Simulation summary

r2SCAN+rVV10 run on AgBaN (C2/m) finished: bulk modulus = 45 GPa
r2SCAN run on Co3MoTi4 (P4/mmm) finished: bulk modulus = 163 GPa
optB86b-vdW run on C15 Cu2Mg finished: bulk modulus = 96 GPa; vs measured: bulk modulus 88.8 GPa (single crystal, 200 K, adiabatic, from single-crystal elastic constants)
r2SCAN run on Fe4Co (C2/m) finished: bulk modulus = 187 GPa